{"formula": "O-site N near the a-SiO2/a-InGaZnO4 interface", "case": "0.3 Å into the amorphous SiO2 from interface 1, at a site bonded to 1 In + 1 Si + 1 Zn", "xc": "HISS", "remark": "one site in one model; includes a wider rearrangement of the stack; not converged with the cell's size; an unsure charge correction; its depth differs with its charge; the same calculation in HSE06 missed its lab check", "trap energy ET − EV for the +5/+1 transition, with respect to the a-InGaZnO4 valence band [eV]": 2.21}